r²SCAN predicts that SrNiRhSn₂ (space group P4/nmm, No. 129) has a states at the Fermi level of 0.43 per eV per atom. r²SCAN predicts that Ag₆TeSe₂ (space group C2/c, No. 15) has a states at the Fermi level of 0.016 per eV per atom. r²SCAN predicts that Y2ZrPt9 (space group P4/mmm) has a states at the Fermi level of 0.52 per eV per atom. r²SCAN predicts that CaTi₂Pt₂ (space group I4/mmm, No. 139) has a states at the Fermi level of 0.53 per eV per atom. r²SCAN gives BaCaAu₄Sn₂ (space group R3̄m, No. 166) a states at the Fermi level of 0.43 per eV per atom. r²SCAN gives CaMg₄Ga (space group Pmma, No. 51) a states at the Fermi level of 0.35 per eV per atom. r²SCAN predicts that ScZrPd₁₄ (space group P4/mmm, No. 123) has a states at the Fermi level of 0.85 per eV per atom. r²SCAN predicts that MgPd₂ (space group Pnma, No. 62) has a states at the Fermi level of 0.20 per eV per atom. r²SCAN predicts that Zr2NbIn (space group P4/mmm) has a states at the Fermi level of 0.87 per eV per atom. r²SCAN predicts that FeRh4ZnAl2 (space group P4/mmm) has a states at the Fermi level of 0.16 per eV per atom. r2SCAN+rVV10 gives Ba₆AsPo₂I₃ (space group C2/m, No. 12) a states at the Fermi level of 0.40 per eV per atom. r²SCAN gives ZrNbO₄ (space group P2₁/c, No. 14) a states at the Fermi level of 0.19 per eV per atom. r²SCAN gives YSnGe (space group Cmcm, No. 63) a states at the Fermi level of 0.40 per eV per atom. r²SCAN gives SrAu3Sn (space group I4mm) a states at the Fermi level of 0.43 per eV per atom. r²SCAN predicts that Mg5In4Al (space group P4/mmm) has a states at the Fermi level of 0.38 per eV per atom. r²SCAN predicts that Mg₂Zn₃Ga₃ (space group Pmmm, No. 47) has a states at the Fermi level of 0.29 per eV per atom. r²SCAN gives CrFeCo₂ (space group P4/mmm, No. 123) a states at the Fermi level of 0.68 per eV per atom. r²SCAN predicts that Mg₄AuIn₃ (space group P4/mmm, No. 123) has a states at the Fermi level of 0.37 per eV per atom. r²SCAN predicts that ordered YMg₀.₇₅Zn₀.₂₅ (space group P4/mmm, No. 123) has a states at the Fermi level of 0.83 per eV per atom. r²SCAN gives MgZr₂Ti (space group P4/mmm, No. 123) a states at the Fermi level of 0.87 per eV per atom. r²SCAN predicts that Sc₂Ni₂Ga₃ (space group C2/m, No. 12) has a states at the Fermi level of 0.72 per eV per atom. r²SCAN predicts that Nb8Ru (space group I4/mmm) has a states at the Fermi level of 0.91 per eV per atom. r²SCAN gives Sc₂WRh₉ (space group P4/mmm, No. 123) a states at the Fermi level of 0.88 per eV per atom. r²SCAN predicts that Mg₅RhAu₂In₂ (space group P4/mbm, No. 127) has a states at the Fermi level of 0.35 per eV per atom.